Calculated properties

C6H6I2N2O (space group P-1, #2) by HSE06+D3 → theoretical Eg 3.09 eV
Sn4Si3Ge (space group P3m1, #156), +1.5% biaxial strain in the (0001) plane, other dimensions held by AM05 → theoretical Eg 0.00 eV
WTi2S6 (space group C2/m, #12) by HLE17 → theoretical Eg 0.00 eV
C5FeSe5 (space group C2/c), -1% biaxial strain in the (100) plane by DD-RSH-CAM → theoretical Eg 2.69 eV